{"compound": "Ba4P2S", "space_group": "Fd-3m", "method": "r²SCAN+rVV10", "band-gap shift per unit pressure [meV/GPa]": -4.3, "computed volumetric deformation potential of the energy gap [eV]": 0.13, "computed dE_g^dir/d ln V [eV]": 0.13, "incompressibility K [GPa]": 30.4}
{"compound": "RbLiNp2Se4", "space_group": "Cmcm", "method": "HSE06", "computed lowest direct bandgap [eV]": 1.03}
{"compound": "CoMnO3", "space_group": "R-3", "method": "r²SCAN+U", "elastic shear modulus [GPa]": 86.4, "elastic modulus [GPa]": 226, "Poisson coefficient": 0.31, "density ρ [g cm⁻³]": 5.55, "incompressibility K [GPa]": 192, "universal anisotropy index A^U": 0.27}
{"compound": "Cs3KSe4", "space_group": "Immm", "method": "r²SCAN+rVV10", "Cs 5p PDOS per atom integrated over occupied states": 6.0, "occupied Cs 5p band center relative to the valence band maximum [eV]": -8.51, "K 3p PDOS per atom integrated over occupied states": 6.0, "occupied K 3p band center relative to the valence band maximum [eV]": -14.35, "Se 4p PDOS per atom integrated over occupied states": 4.8, "occupied Se 4p band center relative to the valence band maximum [eV]": -1.75}
{"compound": "Ba3BiSc2O9", "space_group": "P-3m1", "method": "r²SCAN", "Ba 5d PDOS at EF (states/eV/Ba atom)": 0.035, "Bi 6s PDOS at EF (states/eV/Bi atom)": 0.001, "Bi 6p PDOS at EF (states/eV/Bi atom)": 0.009, "Sc 3d PDOS at EF (states/eV/Sc atom)": 0.018, "O 2p PDOS at EF (states/eV/O atom)": 0.50}
{"compound": "NaCoHP2O7", "space_group": "P1", "method": "r²SCAN+U", "O 2p PDOS per atom integrated over occupied states": 5.1, "occupied O 2p band center relative to the valence band maximum [eV]": -3.67}
{"compound": "Ba3Pu4O12", "space_group": "Im-3", "method": "HSE06", "computed lowest direct bandgap [eV]": 2.47}
{"compound": "Ta4NbW3", "space_group": "Pmmm", "method": "r²SCAN", "EFG tensor eigenvalue Vzz for Nb [×10²¹ V/m²]": 1.82, "niobium electric field gradient (EFG) asymmetry parameter": 0.39, "magnitude of the Nb quadrupole coupling constant [MHz]": 14.1, "highest zero-field quadrupole resonance frequency of the Nb nuclei [MHz]": 2.31}